Calculated properties

r2SCAN+D3(BJ) run on monoclinic InSbS [Cm], atomically thin sheet, 1L finished: cleavage energy Ecl = 0.63 J m⁻²
PET-MAD-S 1.6 (machine-learned potential) run on orthorhombic MgZnHg2STe3 [Amm2] finished: average volume per atom = 30.7 Å^3/atom
GGA-PBEsol run on V3S4 [P63/m] finished: density of states within about 0.4 eV of the Fermi energy = 0.566 states/eV per atom
r2SCAN+SOC run on trigonal scandium ruthenium telluride Sc6RuTe2 [P31m], point defect P(Te), 1 out of 6 finished: density of states within about 0.4 eV of the Fermi energy = 0.840 states/eV per atom